Computed values

Task: estimate the r2SCAN+SOC result for Sc_In in antiperovskite InNNi₃ (1 in 8).
Answer: electronic density of states near the Fermi level (within about 0.4 eV) 0.417 states/eV per atom

Task: estimate the hybrid DFT (HSE06) result for the calcium vanadium oxide CaV₄O₈ (#1).
Answer: electronic density of states near the Fermi level (within about 0.4 eV) 0.002 states/eV per atom and maximum site-projected spin moment 1.606 μ_B